Q: What does r²SCAN give for the trigonal Al2MgSi2(0001) surface (#164)?
A: The work function φ is 2.95 eV.